Simulation summary

Compound; Case; Method; Remark; Result
partially Cl-substituted Si(110):H (one H per top Si atom, 9.6 H nm⁻² exchanged for Cl); 1.25 nm² cell; r2SCAN+rVV10; from a provisional projection; "initial-state average ICOHP of the back bonds to Si left unbroken, for surface Si that gains 1 added Cl neighbours -5.56 eV; mean ICOHP of the intact Si–Si back bonds after modification, for surface Si bonded to 1 added Cl -5.60 eV"
a rearranged form of amorphous Si3N4 with NH2 and NH, after adsorbing 6.9 HCl per nm²; 1.16 nm² cell; r2SCAN+rVV10; "a rebuilt layer, which a real surface needn't reach; from a provisional projection; one patch of a glass that a learned potential made"; "initial mean ICOHP of intact N–Si backbonds, surface N later bonded to 2 added H -7.53 eV; back-bond strength as mean ICOHP after modification, intact N–Si bonds of surface N bonded to 2 added H -6.26 eV"
initially bare NiSi(010) surface (Pnma, shortest axis b) at an adsorbed H coverage of 21.3 nm⁻²; 1.13 nm² cell; r2SCAN+rVV10; "a rebuilt layer, which a real surface needn't reach; from a provisional projection; the starting surface has a lower form"; "initial mean ICOHP of intact Ni–Si backbonds, surface Ni later bonded to 1 added H -1.86 eV; back-bond strength as mean ICOHP after modification, intact Ni–Si bonds of surface Ni bonded to 1 added H -2.04 eV"
α-cristobalite SiO₂(101) slab with 2.5 HF nm⁻² adsorbed on its F-covered face (initially 4.9 F nm⁻²); 1.63 nm² cell; r2SCAN+rVV10; "a rebuilt layer, which a real surface needn't reach; from a provisional projection"; "initial mean ICOHP of intact O–Si backbonds, surface O later bonded to 1 added H -9.18 eV; back-bond strength as mean ICOHP after modification, intact O–Si bonds of surface O bonded to 1 added H -9.41 eV"